First-principles data

When a Na₂PS₃(110) slab in C2/m, monoclinic (d_slab = 5.6 Å) is calculated with PBEsol, the electron affinity is 2.08 eV.